First-principles data

Calculations on Ba2Rh5B4 (Fmmm) with r²SCAN yield a free-carrier plasma frequency of 3.00 eV, a r.m.s. Fermi speed of 3.38 ×10⁵ m/s, a bulk resistivity × electron mean free path of 20.6 ×10⁻¹⁶ Ω m², a lowest free-carrier plasma energy of 2.51 eV, a max. plasma freq. of 3.38 eV and a resistivity–mean free path product along the best axis of 17.2 ×10⁻¹⁶ Ω m².
Calculations on Mo2Ti4Ge3C3 (C2/c, no. 15) with r²SCAN yield a free-carrier plasma frequency of 3.45 eV, a r.m.s. Fermi speed of 3.55 ×10⁵ m/s, a bulk resistivity × electron mean free path of 16.0 ×10⁻¹⁶ Ω m², a lowest free-carrier plasma energy of 2.19 eV, a max. plasma freq. of 4.08 eV and a resistivity–mean free path product along the best axis of 11.5 ×10⁻¹⁶ Ω m².
Calculations on V12WSn3 (Pmmm) with r²SCAN yield a free-carrier plasma frequency of 1.87 eV, a r.m.s. Fermi speed of 1.36 ×10⁵ m/s, a bulk resistivity × electron mean free path of 20.8 ×10⁻¹⁶ Ω m², a lowest free-carrier plasma energy of 1.75 eV, a max. plasma freq. of 1.98 eV and a resistivity–mean free path product along the best axis of 18.9 ×10⁻¹⁶ Ω m².
With r²SCAN, we obtain for Ga2Y2GeSi (Amm2, no. 38) a free-carrier plasma frequency of 4.32 eV, a r.m.s. Fermi speed of 6.93 ×10⁵ m/s, a bulk resistivity × electron mean free path of 19.4 ×10⁻¹⁶ Ω m², a lowest free-carrier plasma energy of 3.37 eV, a max. plasma freq. of 4.92 eV and a resistivity–mean free path product along the best axis of 14.5 ×10⁻¹⁶ Ω m².